Calculated properties

compound	symmetry	system	functional	remark	result
Cu(111) (clean surface)	-	reaction [C2H3O2]* + Hf(MeCp)2Me(OMe) → Me* + [C2H3O2]Hf(MeCp)2(OMe)* (Hf(MeCp)2Me(OMe) = methoxo(methyl)bis(methylcyclopentadienyl)hafnium) at a full inhibitor layer of acetic acid (bound by AcOH → C2H3O2* + ½ H2; 6.7 per nm²), 1.48 nm² supercell	optB88-vdW//r2SCAN+rVV10	not checked against measurements; a higher saddle may lie on the way; an unconfirmed saddle	transition-state energy (relative to the separated reactants) 1.79 eV; activation barrier (from the adsorbed state) 2.59 eV
gaseous Ru(C2H4)(CO)4	-	name: tetracarbonyl(ethylene)ruthenium	binary-encounter-Bethe (BEB) theory on Hartree-Fock orbitals with an ωB97M-V threshold	not checked against measurements; Hartree-Fock's electronic state may differ from DFT's	peak total electron-impact ionization cross section 19.8 Å²; electron energy at the peak of the ionization cross section 89 eV
adsorbate-free Co(0001) surface	-	ordered monolayer of the phosphonic acid C2H7O3P (R-PO(OH)2 → RPO3H* + ½ H2, R = ethyl), molecules packed at 3.17 per nm², 1 to a cell	optB88-vdW on rev-vdW-DF2 geometries	not checked against measurements	reaction energy per molecule (from the uncoated surface and the gas, negative if favourable) -1.92 eV
C2H2 adsorbed on the Rh(111) surface	-	-	r2SCAN+rVV10//rev-vdW-DF2	the same calculation in rev-vdW-DF2 missed its lab check; the slab's lower magnetic state isn't used	adsorption energy (negative if bound) -3.15 eV; formation energy (against CH4(g) and H2(g)) 1.76 eV
cubic CTi	-	Sn_Ti	DFT (r2SCAN)	not checked against measurements	relaxation volume 6.4 Å³; slope of the formation energy with tensile biaxial strain in the (001) plane -159 meV/%; slope of the formation energy with tensile strain under uniaxial stress along [100] -64 meV/%
fluorine interstitial (F_i) in a-In-Ga-Zn-O with In:Ga:Zn = 2:3:1	-	site occupied as fluoride at defect charge -1, F bound 1.88 Å from Ga and 1.97 Å from Zn, electron chemical potential at the CBM, ½F2 reference state	DFT (r2SCAN)	a learned potential made the glass; not checked against measurements; one site in one model; includes a lasting rearrangement of the glass	formation energy (charge -1) -2.60 eV
nitrogen incorporated in place of oxygen in an amorphous oxide of In, Ga and Zn in the atomic ratio 2:2:1	-	original site bonds O–Ga 1.83 Å, O–Zn 1.99 Å, O–In 2.18 Å, EF = E_CBM, chemical potentials from ½N2 and ½O2	HSE06 (relaxed in HSE06)	a learned potential made the glass; not checked against measurements, and a related check on crystals missed; one site in one model	formation energy (charge +1) 5.70 eV; formation energy (charge 0) 4.82 eV; formation energy (charge -1) 4.05 eV
reaction Be(OH)2(g) + e⁻ → Be(OH)⁻(g) + OH(g)	-	-	B2GP-PLYP-D3(BJ)//ωB97X-D3(BJ)	not checked against measurements	thermochemical threshold energy at 0 K 5.16 eV
aqueous Si–N cleavage of the Si(NHSiH3)F2-NHSiH3 cluster model of SiN_x with water as the reactant and H3PO4 as the promoter	-	plus 3 explicit H2O, etchant conc. 1 M, proceeding associatively on a path other than the lowest found	ωB97M-V/C-PCM//B3LYP-D4	this method missed its lab check; ωB97M-V's Si-N barriers are far below those from measured etch rates	Gibbs energy barrier at 25 °C (largest rise from the reactants or any minimum reached first) 73.2 kJ/mol
Hf(NH3)Cl4 on the mixed hafnium/nitrogen-terminated HfN (100) surface	-	-	rev-vdW-DF2	the program warned about an electronic state	shortest bond from adsorbate Hf to surface N 2.20 Å; shortest bond from adsorbate Hf to surface Hf 3.20 Å; shortest bond from adsorbate Cl to surface Hf 2.60 Å; Hf-Cl bond length within the adsorbate 2.53 Å; Hf-N bond length within the adsorbate 2.40 Å; N-H bond length within the adsorbate 1.02 Å
free pair of neutral sulfur and gallium atoms	-	lowest state identified, atoms colliding head-on, vs. initial relative kinetic energy	scalar-relativistic Hartree-Fock	not checked against measurements	distance of closest approach (at 1000 eV) 0.4958 Å; distance of closest approach (at 3000 eV) 0.3285 Å
amorphous SiO2 with 4.1×10¹⁴ OH/cm²	-	reaction O-H* + PH3 → O-PH2* + H2, 1.45 nm² supercell	HSE06-D3(BJ)//r2SCAN+rVV10	not checked against measurements; one patch of a glass that a learned potential made; the slab has a lower form	reaction energy (from the separated reactants to the adsorbed products) 0.03 eV; reaction energy (from the separated reactants to the separated products) 0.10 eV; desorption energy of the gaseous product 0.07 eV
otherwise Cl-passivated Si(001)-2×1 surface	-	reaction Si2H6(g) → SiH3* + SiH3* (dissociative adsorption) at the two atoms of one dimer (bare Si and bare Si), 2.36 nm² surface cell	rev-vdW-DF2//r2SCAN+rVV10	r2SCAN+rVV10 missed its lab check on barriers	activation barrier (from the adsorbed state) 0.47 eV; transition-state energy (relative to the separated reactants) -0.21 eV; reverse barrier 2.26 eV; overall barrier (largest rise from any state to a later one) 0.47 eV
zinc-blende BP	F-43m	As on P's site, neutral, 1e20 defects/cm³	r2SCAN + T-matrix and Boltzmann transport	this method missed its lab check	mean phonon-defect scattering rate from the force-constant change alone (1.5 THz) 0.00038 ns⁻¹; mean phonon-defect scattering rate from the force-constant change alone (2 THz) 0.0012 ns⁻¹; mean phonon-defect scattering rate from the force-constant change alone (3 THz) 0.0073 ns⁻¹; mean phonon-defect scattering rate from the force-constant change alone (4 THz) 0.031 ns⁻¹; mean phonon-defect scattering rate from the force-constant change alone (6 THz) 0.41 ns⁻¹; mean phonon-defect scattering rate from the force-constant change alone (8 THz) 3.0 ns⁻¹
H-passivated Ge(100)-2×1 surface made up of H–Ge–Ge–H dimers	-	band of the symmetric C-H stretch of CH3 bonded to Si (3 modes per cell) at the reacting site after the step Ge-H* + SiMe3(NMe2) → Ge-SiMe3* + HNMe2, cell area 1.3 nm²	DFT-PBEsol	not checked against measurements; the product may have lower forms	infrared intensity (per cell, field normal to the surface) 5.5 km/mol
Mo/Si-terminated A15 Mo3Si(100) roughened by a half-monolayer strip of its own atoms between two straight steps	-	step-to-step spacing L ≈ 14.7 Å, 143 Å² periodic surface cell	DFT (r2SCAN)	not checked against measurements	fraction of reflected electrons that keep their in-plane wavevector 0.31; fraction of electrons reflected into another band 0.59